{"formula": "CaCuO2", "sg": "Cmcm, orthorhombic", "xc": "DFT-PBEsol", "volume [Å³ per atom]": 12.3}
{"formula": "NbMoS2Se2", "sg": "P-6m2, hexagonal", "xc": "rev-vdW-DF2", "volume [Å³ per atom]": 19.8}